Computed values

- Sc5YN6 (C2/m): r2SCAN computed band gap 0.3 eV